With r2SCAN+rVV10, we obtain for a bilayer of H-MoSeTe (Se-Mo-Te from the bottom) on H-MoSeTe (Te-Mo-Se from the bottom) with its upper layer shifted 5/12 of the cell's long diagonal from AbA AbA stacking (sites lettered from the bottom, anions in capitals, AbA BcB is at 1/3) (remark: not checked against measurements) an energy difference ΔE with respect to the AbA BcB stacking order of 10.42 meV per unit cell, a perpendicular distance between facing atomic planes of neighbouring layers of 3.229 Å and an electrostatic potential of the top vacuum region relative to the bottom one of -43.2 mV.

With DFT (LDA), we obtain for a bilayer of H-WSTe (S-W-Te from the bottom) in AbA AbA stacking (sites lettered from the bottom, anions in capitals) (remark: not checked against measurements; rough, as the gap is nearly or fully closed) an energy difference ΔE with respect to the AbA BcB stacking order of 85.30 meV per unit cell, a perpendicular distance between facing atomic planes of neighbouring layers of 3.845 Å and an electrostatic potential of the top vacuum region relative to the bottom one of 2567.5 mV.